Simulation summary

formula, symmetry, case, functional, result
IrNi2Au, Pmmm, -, PET-OMat-S (machine-learned potential), V/N 13.5 Å^3/atom
ScBS2O, Cc, -, DFT-PBE, enthalpy of formation -1.71 eV atom⁻¹
ZnCoRuGe, F-43m, -, MACE-MPA-0 (machine-learned potential), V/N 13.0 Å^3/atom
AgPS3, C2/m, "(110) surface plane, 17.0 Å film", DFT-PBE, EA 4.28 eV
MnLaAs, P4/nmm, "(100) surface plane, 6.0 Å film", DFT-PBEsol, D(E) averaged from about 0.2 eV below to about 0.2 eV above EF 0.888 states/eV per atom; spin polarization ratio near the Fermi energy -24.38 %; largest local magnetic moment (spin contribution) 1.542 μ_B
Na2H6SeSO10, P1, -, DFT-PBEsol, "speed of sound (shear waves, polycrystal) 2.245 km/s; Debye temperature from elastic wave velocities 333.2 K"
Ta2O5, Cmmm, "(010) surface plane, 13.1 Å film", DFT-r2SCAN, mean nearest-neighbour (NN) spacing 1.931 Å; slab thickness between the outermost nuclei 11.03 Å; minimum atomic pair distance r_min 1.882 Å
CdZnSeTe, P3m1, -, Stillinger-Weber (force field), ω_max(Γ) of the simulation cell 301.3 cm⁻¹
PbSi3Sn4, Cm, -, DFT-PBEsol, average distance between Si and its 4 nearest neighbours 2.637 Å; average distance between Pb and its 4 nearest neighbours 2.705 Å
ordered In0.5Al0.5Sb, R3m, "(11-20) surface plane, 9.1 Å film", DFT-PBE, EA 3.89 eV
SrPbHfZrO6, R3m, -, SevenNet-0 (machine-learned potential), ω_max(Γ) of the simulation cell 800.8 cm⁻¹
Al3GaB2AsP5, Cm, -, DFT-PBE, "direction-averaged hole mass mh (harmonic mean) 0.332 m_0; energy of mixing ΔE_mix (reference states: GaAl3B2P6 and GaAl3B2As6, both in space group Cm) -6.441 meV per atom"